{"compound": "methylated amorphous SiO2 (a model of SiOCH), with 2.8 Si-CH3 and 1.4 OH per nm²", "system": "reaction [C2H3O2]* + Ru(EtCp)(dmpd) → dmpd* + [C2H3O2]Ru(EtCp) (Ru(EtCp)(dmpd) = (2,4-dimethylpentadienyl)(ethylcyclopentadienyl)ruthenium) at a full inhibitor layer of acetic acid (bound by AcOH + OH* → C2H3O2* + H2O; 0.7 per nm²), 1.45 nm² cell, gas at 10 Pa", "method": "transition-state theory on rev-vdW-DF2//r2SCAN+rVV10", "remark": "not checked against measurements; a higher saddle may lie on the way; from a constrained structure, not a true saddle; one patch of a glass that a learned potential made; the slab may have a lower form; with estimated vibrations", "log10 of the rate constant from the adsorbed state in s⁻¹ at 250 °C": -25.4}
{"compound": "amorphous Al₂O₃ with 7.2×10¹⁴ OH/cm²", "system": "reaction Mo(CO)6 → Mo(CO)5* + CO at a full inhibitor layer of butylphosphonic acid (bound by BuPO3H2 + OH* → PC4H10O3* + H2O; 5.4 per nm²), less one molecule per cell,, at a gas pressure of 10 Pa, in a 1.11 nm² simulation cell", "method": "transition-state theory on rev-vdW-DF2//r2SCAN+rVV10", "remark": "not checked against measurements; from a constrained structure, not a true saddle; one patch of a glass that a learned potential made; the reference layer relaxed to a lower form; the slab has a lower form; with estimated vibrations", "log10 of the rate constant from the adsorbed state in s⁻¹ at 250 °C": -38.0}
{"compound": "amorphous Si3N4 with 4.3 NH2 and 4.3 NH per nm²", "system": "reaction Ru(C6H6)(chd) → Ru(C6H6)* + chd (Ru(C6H6)(chd) = (benzene)(1,3-cyclohexadiene)ruthenium) at a full inhibitor layer of acetylacetone (enol) (bound by Hacac + NH2* → C5H7O2* + NH3; 3.4 per nm²), 1.16 nm² cell, gas at 10 Pa", "method": "transition-state theory on rev-vdW-DF2//r2SCAN+rVV10", "remark": "not checked against measurements; a structure isn't fully relaxed; from a constrained structure, not a true saddle; its edge-sharing tetrahedra may be unusually reactive; one patch of a glass that a learned potential made; other bonds change too; the slab has a lower form; with estimated vibrations", "log10 of the rate constant from the adsorbed state in s⁻¹ at 250 °C": -57.1}
{"compound": "amorphous HfO₂ with 6.7×10¹⁴ OH/cm²", "system": "reaction O-H* + HfI4 → O-HfI3* + HI at a full inhibitor layer of butylphosphonic acid (bound by BuPO3H2 + OH* → PC4H10O3* + H2O; 3.3 per nm²), at a gas pressure of 10 Pa, in a 1.19 nm² simulation cell", "method": "transition-state theory on HSE06-D3(BJ)//r2SCAN+rVV10", "remark": "not checked against measurements; from a constrained structure, not a true saddle; one patch of a glass that a learned potential made; the true top may be higher; with estimated vibrations", "log10 of the rate constant from the adsorbed state in s⁻¹ at 250 °C": 4.1}
{"compound": "bare (110) face of tungsten", "system": "reaction MoO2Cl2 → MoO2Cl* + Cl* at a full inhibitor layer of acetylacetone (enol) (bound by Hacac → C5H7O2* + ½ H2; 2.7 per nm²), at a gas pressure of 10 Pa, in a 1.48 nm² simulation cell", "method": "transition-state theory on optB88-vdW//r2SCAN+rVV10", "remark": "not checked against measurements; from a constrained structure, not a true saddle; the top may be a constrained point on the way into the layer; with estimated vibrations", "log10 of the rate constant from the adsorbed state in s⁻¹ at 400 °C": 5.3}
{"compound": "bare (0001) face of ruthenium", "system": "reaction Hf(NMe2)4 → C8H23HfN4* + H* (by C-H scission; Hf(NMe2)4 = tetrakis(dimethylamido)hafnium) at a full inhibitor layer of butylamine (bound by BuNH2 → C4H10N* + ½ H2; 2.5 per nm²), at a gas pressure of 10 Pa, in a 1.57 nm² simulation cell", "method": "transition-state theory on optB88-vdW//r2SCAN+rVV10", "remark": "not checked against measurements; with estimated vibrations", "log10 of the rate constant from the adsorbed state in s⁻¹ at 250 °C": -1.9}